formula, case, theory, remark, result
adsorbate-free W(100), "one impact of a neutral 15 eV He atom, incident along the normal, on a line that passes 0.35 Å from W 1.5 Å below the top and 1.87 Å from W 3.1 Å below the top, slab at 0 K, depths below the host's highest atom, negative above it", r2SCAN molecular dynamics, "one trajectory, not a mean", depth of the projectile (at 0.5 fs) -2.77 Å; depth of the projectile (at 2.9 fs) -2.12 Å; depth of the projectile (at 5.4 fs) -1.47 Å; depth of the projectile (at 7.9 fs) -0.82 Å; depth of the projectile (at 10.6 fs) -0.18 Å; depth of the projectile (at 14.2 fs) 0.45 Å
"bare Si(100), with buckled dimers (p(2×2))", "one impact of a neutral 15 eV Ar atom, incident along the normal, on a line that passes 1.79 Å from Si at the top and 0.84 Å from Si 1.4 Å below the top, slab at 0 K, depths below the host's highest atom, negative above it", r2SCAN molecular dynamics, "one trajectory, not a mean", depth of the projectile (at 1.3 fs) -3.34 Å; depth of the projectile (at 8.9 fs) -2.69 Å; depth of the projectile (at 16.6 fs) -2.04 Å; depth of the projectile (at 24.5 fs) -1.39 Å; depth of the projectile (at 33 fs) -0.75 Å; depth of the projectile (at 42.6 fs) -0.14 Å
rearranged amorphous Si3N4 with NH2 and NH groups, "one impact of a neutral 25 eV Ar atom, incident along the normal, aimed at a point 0.1 Å from the highest Si atom, on a line that passes 0.60 Å from H 0.7 Å above the top and 0.66 Å from N at the top, slab at 0 K, depths below the host's highest atom, negative above it", r2SCAN molecular dynamics, "one trajectory, not a mean; a learned potential made the glass", depth of the projectile (at 1.2 fs) -3.65 Å; depth of the projectile (at 7.1 fs) -3.00 Å; depth of the projectile (at 13 fs) -2.35 Å; depth of the projectile (at 19 fs) -1.74 Å; depth of the projectile (at 24.1 fs) -1.30 Å; depth of the projectile (at 26.5 fs) -1.12 Å
(0001) plane of graphite, "one impact of a neutral 14 eV Ar atom, projectile launched 60° from the normal, aimed to miss one top-layer carbon atom by 1.38 Å and another by 1.31 Å, 0 K substrate, depths taken from the highest host atom, negative above it", r2SCAN molecular dynamics, "one trajectory, not a mean", depth of the projectile (at 1.3 fs) -3.40 Å; depth of the projectile (at 9.2 fs) -3.07 Å; depth of the projectile (at 17.1 fs) -2.75 Å; depth of the projectile (at 25.1 fs) -2.44 Å; depth of the projectile (at 33.4 fs) -2.17 Å; depth of the projectile (at 42.1 fs) -1.98 Å
bare Pt(111), "one impact of a neutral 14.3 eV Xe atom, incident at 45° from the normal, on a line that passes 0.44 Å from Pt at the top and 1.89 Å from Pt at the top, slab at 0 K, depths below the host's highest atom, negative above it", r2SCAN molecular dynamics, "one trajectory, not a mean", depth of the projectile (at 91.1 fs) -1.60 Å; depth of the projectile (at 95.2 fs) -1.58 Å; depth of the projectile (at 142.1 fs) -2.35 Å; depth of the projectile (at 165.1 fs) -2.84 Å; depth of the projectile (at 188 fs) -3.33 Å; depth of the projectile (at 233.9 fs) -4.31 Å
amorphous SiO2 with 1.4 free OH per nm², "one impact of a neutral 35 eV Ar atom, incident along the normal, aimed at a point 0.1 Å from the highest Si atom, on a line that passes 1.28 Å from O at the top and 1.96 Å from H 0.1 Å above the top, slab at 0 K, depths below the host's highest atom, negative above it", r2SCAN molecular dynamics, "one trajectory, not a mean; a learned potential made the glass", depth of the projectile (at 1 fs) -3.07 Å; depth of the projectile (at 6 fs) -2.42 Å; depth of the projectile (at 11 fs) -1.78 Å; depth of the projectile (at 16.3 fs) -1.13 Å; depth of the projectile (at 22.5 fs) -0.51 Å; depth of the projectile (at 24 fs) -0.40 Å